First-principles data

According to HSE06 hybrid DFT, Ru$_{8}$Si (I4/mmm) (+2.4% uniaxial strain along [110], other dimensions held) has an electronic DOS in a window of about ±0.2 eV centered on the Fermi energy of 0.635 states/eV per atom, an energy relative to the unstrained structure of 11.55 meV/atom and a stress along the uniaxial loading direction (positive for tension) of 11.37 GPa.

At the GGA-PBEsol level, Rh$_{4}$TiHf$_{3}$As$_{4}$ (Pm) (on the lattice of Hf3TiRh4Si4) (remark: doubtful: the average over energy may be far from the value at the Fermi level itself, and can even change the other way) shows an electronic DOS in a window of about ±0.4 eV centered on the Fermi energy of 0.309 states/eV per atom.